When Mo substituting for Ga in monoclinic Ga2O3 (charge +1, spin 1, on the Ga site with 6 O at a mean 2.00 Å, about C1 symmetry, nucleus: Ga with 6 O at 1.92 to 2.08 Å, 3.09 Å from the atom with the most spin) is calculated with DD-PBE0 on HSE06 geometries (remark: the isotropic part lacks core polarization), the isotropic hf interaction constant a of ⁶⁹Ga is 72.7 MHz and the b(⁶⁹Ga) (axial hf term, A∥ = a + 2b) is 1.63 MHz.

When Co substituting for Ga in α-GaN (charge +1, spin 5/2, about C3v symmetry, nucleus: Ga with 4 N at 1.94 to 1.99 Å, 3.2 Å from the atom with the most spin, mean of 3 alike) is calculated with DD-PBE0 on HSE06 geometries (remark: the isotropic part lacks core polarization), the isotropic hf interaction constant a of ⁶⁹Ga is -1.29 MHz and the b(⁶⁹Ga) (axial hf term, A∥ = a + 2b) is 1.61 MHz.